Computed values

At the HSE level, Fe3W (Pm-3m) (remark: doubtful: the cell isn't fully relaxed; without LO-TO splitting) shows a highest zone-center phonon frequency of 325 cm⁻¹. At the GGA-PBEsol level, CdNi6Ta (P4/mmm) (remark: without LO-TO splitting) shows a highest zone-center phonon frequency of 261 cm⁻¹. At the PET-OMat-S (machine-learned potential) level, AlZn2MgCa (I-4m2) (-1.5% (001) biaxial strain) (remark: without LO-TO splitting) shows a highest zone-center phonon frequency of 280 cm⁻¹. At the GGA-PBEsol level, CdAg2GeTe2Se2 (C2) (+0.75% (100) biaxial strain) (remark: without LO-TO splitting) shows a highest zone-center phonon frequency of 246 cm⁻¹.